Computed values

At the HSE06+D3 level, trigonal lead disulfide (P-3m1) shows a magnetic moment per atom of 0.00 μB/atom.
According to r2SCAN, BaZn3Al2 (P6/mmm) has a magnetic moment per atom of 0.00 μB/atom.
According to r2SCAN, orthorhombic Ti3Zn2Ga (Cmmm) has a magnetic moment per atom of 0.00 μB/atom.
At the r2SCAN level, Sc6SbSe5 (C2/m) shows a magnetic moment per atom of 0.00 μB/atom.